Ca2AuGa (space group Fm-3m) was studied in PET-OMat-S (machine-learned potential), where its isotropic shear modulus μ (Hill approximation) equals 14.52 GPa, its aggregate Young's modulus Y (VRH) equals 39.04 GPa, its elastic modulus C11 equals 48.25 GPa, its elastic modulus C12 equals 38.47 GPa, its elastic modulus C44 equals 28.89 GPa and its Voigt-Reuss-Hill Poisson ratio ν_VRH equals 0.344.
Within GGA-PBEsol, Cs3TaS2Po2 (space group Fmm2) is found to have an isotropic shear modulus μ (Hill approximation) of 5.19 GPa, an aggregate Young's modulus Y (VRH) of 13.57 GPa, a Voigt-Reuss-Hill Poisson ratio ν_VRH of 0.306, a speed of sound (longitudinal, polycrystalline) of 1.914 km s⁻¹ and an aggregate shear-wave velocity VS of 1.012 km s⁻¹.
Within PET-OMat-S (machine-learned potential), HfTi2GeC4 (space group P3m1) is found to have an isotropic shear modulus μ (Hill approximation) of 51.49 GPa, an aggregate Young's modulus Y (VRH) of 138.7 GPa, an elastic modulus C11 of 243.7 GPa, an elastic modulus C12 of 124.3 GPa, an elastic modulus C13 of 124.0 GPa and an elastic modulus C33 of 161.2 GPa.
Ta4As5P3 (space group P1) was studied in r²SCAN, where its isotropic shear modulus μ (Hill approximation) equals 111.5 GPa, its aggregate Young's modulus Y (VRH) equals 269.5 GPa, its frequency of the highest optical mode at Γ in the computed cell equals 372.9 cm-1, its alloy formation enthalpy from the C2/m parent compounds TaAs2 and TaP2 equals 14.61 meV/atom, its Voigt-Reuss-Hill Poisson ratio ν_VRH equals 0.209 and its speed of sound (longitudinal, polycrystalline) equals 5.630 km s⁻¹.
YRu2AsSi (space group I4mm) was studied in MACE-MPA-0 (machine-learned potential), where its isotropic shear modulus μ (Hill approximation) equals 67.96 GPa, its aggregate Young's modulus Y (VRH) equals 174.0 GPa, its elastic modulus C11 equals 217.9 GPa, its elastic modulus C12 equals 81.18 GPa, its elastic modulus C13 equals 89.69 GPa and its elastic modulus C33 equals 230.1 GPa.
PoAlGaTe4 (space group I-4) was studied in GGA-PBEsol, where its isotropic shear modulus μ (Hill approximation) equals 18.88 GPa, its aggregate Young's modulus Y (VRH) equals 43.92 GPa, its elastic modulus C11 equals 47.11 GPa, its elastic modulus C12 equals 1.23 GPa and its elastic modulus C13 equals 9.77 GPa.
Within MACE-MPA-0 (machine-learned potential), MgHg3SeSTe2 (space group Pm) is found to have an isotropic shear modulus μ (Hill approximation) of 13.58 GPa, an aggregate Young's modulus Y (VRH) of 36.37 GPa, a Voigt-Reuss-Hill Poisson ratio ν_VRH of 0.339, a speed of sound (longitudinal, polycrystalline) of 2.957 km s⁻¹, an aggregate shear-wave velocity VS of 1.459 km s⁻¹ and a Debye temperature from elastic constants of 153.2 K.
Within GGA-PBEsol, SrCa2PbTe4 (space group P2/m) is found to have an isotropic shear modulus μ (Hill approximation) of 23.05 GPa, an aggregate Young's modulus Y (VRH) of 58.05 GPa, a Voigt-Reuss-Hill Poisson ratio ν_VRH of 0.259, a speed of sound (longitudinal, polycrystalline) of 3.573 km s⁻¹, an aggregate shear-wave velocity VS of 2.037 km s⁻¹ and a Debye temperature from elastic constants of 210.0 K.